Calculated properties

[ωB97M-V//r²SCAN+rVV10] Me2AlCl on germanium(100)-(2×1) with one Cl atom on each dimer atom, molecular adsorption, coverage 0.78 nm⁻² (remark: not checked against measurements; at best metastable, as a reacted form is lower in r2SCAN+rVV10): adsorption energy with respect to 1/2 (AlMe2Cl)2(g) = -0.03 eV
[r²SCAN+rVV10] AlMe2Cl adsorbed on GaN(0001), with three Cl for every four top Ga atoms, molecular adsorption, coverage 0.95 nm⁻² (remark: not checked against measurements; the slab has an unscreened polarization field; at best metastable, as a reacted form is lower in r2SCAN+rVV10; a bond of the surface opens): adsorption energy with respect to 1/2 (AlMe2Cl)2(g) = 0.00 eV
[rev-vdW-DF2//r²SCAN+rVV10] AlMe2Cl adsorbed on amorphous Al2O3 with 7.2 F per nm², coverage 0.90 per nm², intact (remark: not checked against measurements; one small patch, and a learned potential made the glass; the surface is metastable, as it has a lower form; a bond of the surface opens): adsorption energy with respect to 1/2 (AlMe2Cl)2(g) = -1.14 eV